clean Ru(0001), reaction RuO4 → RuO3* + O* at a full inhibitor layer of butanethiol (bound by BuSH → C4H9S* + ½ H2; 5.7 per nm²), slab cell with a surface area of 1.57 nm² | optB88-vdW//r2SCAN+rVV10 (remark: not checked against measurements; the inhibitors move aside, over an unknown barrier) | reaction energy (from the separated reactants to the adsorbed products): -2.91 eV
CH₂C(C)O(ads) on Pt(111) | rev-vdW-DF2 (remark: this method missed its lab check) | formation energy (against CH4(g), H2O(g) and H2(g)): 3.84 eV
Ga vacancy near the interface of Al2O3 on GaN(0001), 0.8 Å into GaN from interface 1, Ga-polarity (0001) face of GaN touching Al₂O₃, 3 bonds to N and 1 to O | HSE (remark: one site in one model; the defect moves or rebonds away from this site) | net spin moment (charge state +3): 0.00 μB | shortest distance across the vacancy, N-N (charge state +3): 1.11 Å
amorphous In-Ga-Zn oxide (In:Ga:Zn = 2:1:2), O atom (bonded to 1 In, 1 Ga and 2 Zn at 1.87 to 2.15 Å), defect-free, quenched sample 4 | LAK on r2SCAN geometries (remark: such values missed their lab check; a learned potential made the glass) | quadrupole coupling C_Q of ¹⁷O: -1.43 MHz
gaseous Ni(NMe2)2, name: bis(dimethylamido)nickel | ωB97M-V//ωB97X-D3(BJ) (remark: not checked against measurements) | anion vertical detachment energy: 1.42 eV
a-InGaZnO₄ model prepared by cooling at 270 K/ps, In atom (bonded to 5 O; 3.98 Å from the defect) at an O vacancy (charge 0; the missing O was bonded to 1 In, 1 Ga and 2 Zn; nearest metals In at 1.6 Å, Zn at 1.8 Å, Ga at 2.3 Å, Zn at 2.8 Å and Ga at 3.4 Å) | LAK on r2SCAN geometries (remark: such values missed their lab check, which had only other elements; a learned potential made the glass) | quadrupole coupling C_Q of ¹¹⁵In: 229 MHz
amorphous Si₃N₄ surface with 4.3 NH₂ nm⁻² and 4.3 NH nm⁻², (benzene)(1,3-cyclohexadiene)ruthenium adsorbed on a full inhibitor layer of acetylacetone (enol) (bound by Hacac + NH2* → C5H7O2* + NH3; 3.4 per nm²), less one molecule per cell,, slab cell with a surface area of 1.16 nm² | transition-state theory on HSE06-D3(BJ)//r2SCAN+rVV10 (remark: not checked against measurements; one patch of a glass that a learned potential made; the slab has a lower form; with estimated vibrations) | Arrhenius activation energy of molecular desorption (250 °C): 0.53 eV | log10 of the rate constant of molecular desorption in s⁻¹ (150 °C): 11.6 | log10 of the rate constant of molecular desorption in s⁻¹ (250 °C): 12.8
cubic Ag (metallic silver) (#225), off-center B on Ag's site | PBEsol + defect scattering theory | residual resistivity in the dilute limit: 5.97 μΩ cm per at.%
wurtzite Al0.67Sc0.33N with Zn on 2.08% of the cation sites and Si on 2.08% of the cation sites, stress-free, one quasi-random Al30Sc16SiZnN48 cell | r2SCAN+rVV10 | density: 3.450 g/cm³ | effective polar phonon frequency (perpendicular to c): 611 cm-1 | effective polar phonon frequency (along c): 488 cm-1
isolated slab with 6 metal-atom layers built from bulk P42/nmc HfO₂ in the (101) orientation, indexed on a 3.6 × 3.6 × 5.2 Å cell, 1×2 cell, bare, doped with 1 Si for Hf per 89 Å² cell, dopants in the second cation layer | one-shot HSE06 on r2SCAN+rVV10 orbitals and geometries (remark: the same calculation in r2SCAN+rVV10 missed its lab check) | segregation energy from the film's middle (negative if favorable): -0.312 eV per Si
O-site vacancy in 2:1 In:Zn amorphous oxide (cation atomic ratio), sample of 21 electron-trapping sites, Fermi energy at the conduction band edge | HSE06 (relaxed in HSE06) (remark: a learned potential made the glass; not checked against measurements) | share of sites whose stable charge is +2: 95 % | share of sites whose stable charge is 0: 5 %
monoclinic zirconium(IV) oxide (#14), point defect As_Zr, charge 0, spin 1/2, about C1 symmetry, nucleus: O with 1 As at 1.81 Å and 2 Zr at 2.16 to 2.21 Å, 1.81 Å from the atom with the most spin | DD-PBE0 on HSE06 geometries (remark: this charge is never the stable one) | isotropic ¹⁷O hyperfine coupling a: -43.3 MHz | axial ¹⁷O hyperfine coupling b (A∥ = a + 2b): -22.1 MHz | quadrupole coupling eQVzz/h of ¹⁷O: -6.40 MHz | net spin on the atom (in its Voronoi cell): 0.126 electrons
cubic NiAl (nickel monoaluminide) (#221), O-O pair (O off-centre on a vacant Ni site), CsCl prototype, 108-site cell, d(O–O) = 2.52 Å vs 4.05 Å between their ideal sites, 2 host neighbors in common, each O in 4 Al + 1 Ni coordination | r²SCAN (remark: not checked against measurements; may include binding to the vacancy beside O; the interaction reaches far, so further shells and periodic images may matter) | binding energy (positive if they attract): 0.505 eV
Ga-doped layered hexagonal Al₀.₇₅Sc₀.₂₅N (8.33% of cation sites, layers held flat), Al₃₂Sc₁₂Ga₄N₄₈ SQS supercell, one configuration, coherent with wurtzite (0001) at +2% biaxial strain | r2SCAN+rVV10 | mean Bader charge of Al: 2.52 e | mean Bader charge of Ga: 1.71 e | mean Bader charge of Sc: 1.87 e | mean Bader charge of N: -2.29 e
AlN:B,Y (16.7 and 16.7 cat%, respectively), layered hexagonal structure with the layers fixed flat, unstressed, disorder represented by a single Al₃₂B₈Y₈N₄₈ quasirandom cell | LDA (remark: not checked against measurements) | lattice constant a: 3.359 Å | lattice constant c: 4.389 Å
reaction AlH2(iPr-amd)* → AlH(iPr-amd)* + H* on Al/Co-terminated CoAl(110), iPr-amd: N,N'-diisopropylacetamidinate | harmonic transition-state theory on rev-vdW-DF2 (remark: this method missed its lab check on barriers) | log10 of the backward rate constant in s⁻¹ (300 °C, per site at unit coverages): 12.3 | log10 of the reaction probability per collision from the gas (300 °C): 0.0
amorphous Ru₃₇Ta₃₇N₂₆ with one Ru atom replaced by Ag, arithmetic mean over sites | RPBE on r2SCAN geometries (remark: not checked against measurements; a learned potential made the glass; only 2 sites gave a value) | substitution energy (against bulk Ag and bulk Ru): 1.29 eV
amorphous mixed oxide of indium, gallium and zinc in the atomic proportions 2:1:1, O atom (bonded to 1 In, 1 Ga and 1 Zn; 2.74 Å from the defect) at an O vacancy (charge +2; the missing O was bonded to 4 In; nearest metals In at 2.1 Å, In at 2.2 Å, In at 2.6 Å, In at 2.9 Å and In at 3.5 Å) | r²SCAN (remark: such values missed their lab check; a learned potential made the glass) | quadrupole coupling C_Q of ¹⁷O: 3.01 MHz | field-gradient asymmetry η: 0.77
a free-standing (010) film of 6 cation layers cut from monoclinic (P21/c) Hf0.5Zr0.5O2, Hf and Zr in alternate planes, with 1 H2O taken up on each face per 27 Å² cell | one-shot HSE06 on r2SCAN+rVV10 orbitals and geometries (remark: not checked against measurements; sensitive to the arrangement of H; the k-mesh can miss a band edge) | ionisation energy (face with the higher vacuum level): 7.87 eV | ionisation energy (face with the lower vacuum level): 7.64 eV | electron affinity (face with the higher vacuum level): 2.22 eV | electron affinity (face with the lower vacuum level): 1.99 eV | calculated band gap (counting any surface states): 5.7 eV
CH₃ on CoSi₂(110) with mixed Co/Si termination, lateral cell area: 1.21 nm² | rev-vdW-DF2 (remark: not checked against measurements) | mean adsorption energy per adsorbate (negative if bound) (0.8 per nm²): -2.29 eV | mean adsorption energy per adsorbate (negative if bound) (3.3 per nm²): -2.26 eV | mean adsorption energy per adsorbate (negative if bound) (4.9 per nm²): -2.26 eV | mean adsorption energy per adsorbate (negative if bound) (6.6 per nm²): -2.18 eV | mean adsorption energy per adsorbate (negative if bound) (8.2 per nm²): -2.09 eV | mean adsorption energy per adsorbate (negative if bound) (9.9 per nm²): -1.97 eV
Al(C₂H₅)₃Cl(ads) on IrAl(110) with Al/Ir termination | rev-vdW-DF2 (remark: a bond is so stretched that an adsorbate may be little more than its pieces; some starts fell apart, so it may be short-lived) | longest C-C bond length within the adsorbate: 1.54 Å | longest Al-C bond length within the adsorbate: 2.50 Å | Al-Cl bond length within the adsorbate: 2.30 Å
amorphous In-Zn oxide (In:Zn = 1:5), O atom (bonded to 4 Zn; 3.07 Å from the defect) at an O vacancy holding two H (charge 0; as two H on metals; the missing O was bonded to 1 In and 3 Zn; nearest metals Zn at 2.0 Å, Zn at 2.1 Å, In at 2.4 Å, Zn at 2.6 Å and Zn at 2.6 Å) | LAK on r2SCAN geometries (remark: such values missed their lab check; a learned potential made the glass) | quadrupole coupling C_Q of ¹⁷O: 3.21 MHz
the aqueous equilibrium [MoCl(OH)3(H2O)2] + Cl⁻ + H⁺ ⇌ [MoOCl2(H2O)3] + H2O | ωB97M-V/SMD//B3LYP-D4 with no outer waters and a literature proton hydration energy (remark: not checked against measurements, and ωB97M-V/SMD's mean absolute error on binding constants is 8.1 log units) | log10 of the equilibrium constant at 25 °C: 7.5 | standard Gibbs energy of reaction at 25 °C: -42.9 kJ/mol
orthorhombic Ru₂Si (#62), free-standing 0.62 nm thick (001) film, atomic layers: 10, termination: Si on Ru (both faces), unrelaxed first interlayer spacing: 0.24 Å, temperature: 300 K, current direction: [100] | r²SCAN (remark: not checked against measurements) | ballistic conductance per width (Fermi level shifted by -0.2 eV): 4.81 G₀/nm | ballistic conductance per width (Fermi level shifted by -0.1 eV): 4.41 G₀/nm | ballistic conductance per width (Fermi level shifted by +0.1 eV): 5.88 G₀/nm | ballistic conductance per width (Fermi level shifted by +0.2 eV): 6.06 G₀/nm
gas-phase reaction InH2(iBu) → InH2 + iBu | r2SCAN-D4//PBE0-D3(BJ) (remark: not checked against measurements) | bond dissociation enthalpy at 298 K: 227.6 kJ/mol
e + CaI₂ → I + CaI+ + 2e (dissociative ionization, gas phase) | CCSD(T)//ωB97X-D3(BJ) (remark: not checked against measurements) | thermochemical threshold energy at 0 K: 9.66 eV
reaction of adsorbed cyclo[CCH₂CH₂CHCHCH₂CHCH] with adsorbed O to adsorbed cyclo[CCCH₂CH₂CHCHCH₂CH] and OH on Rh(211) | rev-vdW-DF2 | C-H distance in the transition state (breaking bond): 1.35 Å | H-O distance in the transition state (forming bond): 1.28 Å | magnitude of the transition state's imaginary frequency (rigid slab): 1432 cm-1 | net Bader charge on the adsorbate in the transition state: -0.94 e | zero-point correction to the forward barrier: -0.16 eV
an isolated pair of neutral Se and Lu atoms, lowest electronic state found, relative to the separate atoms | scalar-relativistic PBE0 (remark: not checked against measurements) | interaction energy (1.4 Å apart): 32.64 eV | interaction energy (1.5 Å apart): 20.51 eV | interaction energy (1.6 Å apart): 12.07 eV | interaction energy (1.8 Å apart): 2.071 eV | interaction energy (2 Å apart): -2.562 eV | interaction energy (2.2 Å apart): -4.389 eV
orthorhombic HfSi (hafnium monosilicide) (#62), Hf on Si's site paired with one Si vacancy | PBEsol + transition-state theory with r2SCAN vibrations (remark: the same calculation in r2SCAN missed its lab check on diffusion in compounds) | log10 of the defect's own diffusion coefficient in cm²/s at 300 °C (along b): -19.4
monoclinic HfO2 (P21/c), Al on Hf's site, charge +1, spin 1, about C1 symmetry, nucleus: O with 1 Al at 1.99 Å and 3 Hf at 2.20 to 2.55 Å, 3.07 Å from the atom with the most spin | r2SCAN on HSE06 geometries (remark: a lower, rearranged state exists) | quadrupole coupling eQVzz/h of ¹⁷O: -1.86 MHz | net spin on the atom (in its Voronoi cell): 0.095 electrons
chlorinated α-Al2O3(0001), with 5.1 terminal Cl and 5.1 bridging OH per nm² | r2SCAN ΔSCF on r2SCAN+rVV10 geometries (remark: its lab check passed, but had no case like this; its calibration, in a metal, may not carry over) | core-level Al 2p3/2 binding energy (interior line, about 6 Å deep, from the vacuum level, calibrated to one measured line): 81.35 eV
SO₂ on low-cristobalite SiO₂(101) with OSiMe3 and OH densities of 2.4 and 2.4 per nm², respectively, molecular adsorption, coverage 0.61 nm⁻² | r2SCAN+rVV10 (remark: not checked against measurements; distant slab atoms move, so it may depend on the cell's size; one of several forms of this termination; at best metastable, as a reacted form is lower in r2SCAN+rVV10) | adsorption energy (negative if bound): -0.55 eV